{"compound": "one Pd atom on free-standing monolayer 1H-MoTe2 with two Te vacancies, one in each face and as close as they can be", "method": "r²SCAN+rVV10", "remark": "this method missed its lab check", "−ΔE_ads at the most stable site, relative to the free atom [eV]": 4.27, "relative energy of the permeation transition state (reference: isolated atom) [eV]": -3.16, "energy of the Pd atom at its global minimum site, bulk Pd as reference [eV]": 0.17, "E_f of the penetration transition state (μ_Pd = bulk Pd) [eV]": 1.28, "ΔE at the most stable site, relative to an adatom on the defect-free sheet [eV]": -1.39, "transition-state energy of through-layer migration, adatom on the pristine layer as reference [eV]": -0.28}
{"compound": "Mo(110)-(2×1) with 0.5 ML of O in threefold hollow sites", "system": "O atom (bonded to C, and to 2 Mo of the surface) of intact adsorbed tricarbonyl(2,3-dimethylbutadiene)ruthenium, coverage = 0.89/nm2", "method": "r²SCAN ΔSCF on r²SCAN+rVV10 geometries", "remark": "not checked against measurements; at best metastable, as a reacted form is lower", "vacuum-referenced O 1s BE shift (WF of the adsorbate-free surface added) from O bound to C in Ru(DMBD)(CO)3 vapor [eV]": -2.81, "initial-state part of the O 1s shift (relative to O bonded to C in gaseous Ru(dmbd)(CO)3, after adding the adsorbate-free surface's work function) [eV]": 0.21, "final-state (screening) part of the O 1s shift (relative to O bonded to C in gaseous Ru(dmbd)(CO)3, after adding the adsorbate-free surface's work function) [eV]": -3.02}
{"compound": "bare RuAl(110) surface", "system": "surface Ru atom (bonded to 6 Al and 4 Ru, and to S of the adsorbate; 0.1 Å above the adsorbate-free surface's top heavy atom; one of 2 alike) beside intact adsorbed SO2, coverage = 1.00/nm2", "method": "PBEsol ΔSCF on r²SCAN+rVV10 geometries", "remark": "its lab check passed, but had no case like this", "Ru 3d5/2 BE shift from the substrate signal [eV]": 0.17}
{"compound": "P42/nmc tetragonal Hf0.5Zr0.5O2, Sc on 6.25% of cation sites, compensating O vacancies on 1.56% of O sites", "system": "lattice-matched to the polar phase's (001) plane under -3% biaxial strain, own minimum-energy orientation, cation disorder from a single Hf15Zr15Sc2O63 SQS", "method": "LDA", "remark": "not checked against measurements", "shortest pseudocubic lattice parameter [Å]": 4.846, "bpc (apc ≤ bpc ≤ cpc) [Å]": 5.031, "long-axis lattice parameter of the pseudocubic cell [Å]": 5.129}